Calculated properties

1. Na3Cu2AuO6 in C2/m: r2SCAN+U bulk modulus 74 GPa